Simulation summary

hydrogen-terminated silicon (111) with one hydrogen atom on every surface atom, band of the skeletal bend at N bonded to two C and Hf (mixed with the skeletal bend at Hf bonded to three N and Si; 3 modes per cell) at the reacting site after the step Si-H* + Hf(NEtMe)4 → Si-Hf(NEtMe)3* + HNEtMe, simulation cell of 1.2 nm²; DFT (PBEsol) (remark: not checked against measurements; the product may have lower forms); infrared band strength per cell for out-of-plane polarisation 8.0 km/mol
β-Si3N4(0001) with 6.0 NH2/nm² and 6.0 NH/nm², band of the N-H stretch of NH bonded to two Si (the lower in wavenumber of 2 such; one mode per cell) at the reacting site after the step N-H* + Hf(OMe)4 → N-Hf(OMe)3* + MeOH, simulation cell of 1.5 nm²; r²SCAN+rVV10 (remark: not checked against measurements; the product may have lower forms); infrared band strength per cell for out-of-plane polarisation 12 km/mol
(101) surface of α-cristobalite SiO2 with 4.9 Q³ silanols/nm², band of the Si-O stretch of OH bonded to Hf and Si (mixed with the motion of the slab's own bonds; one mode per cell) at the reacting site after the step Hf-O-H* + ZrCl4 → Hf-O-ZrCl3* + HCl (earlier: HfCl4 binds at O-H and loses Cl as HCl, then H2O replaces the grafted group's Cl with OH, releasing HCl (three times)), simulation cell of 1.6 nm²; DFT (PBEsol) (remark: not checked against measurements; the product may have lower forms; less sure, as it couples to atoms that were held; rough, from few k-points); integrated IR absorption intensity per cell, summed over both in-plane polarisations 280 km/mol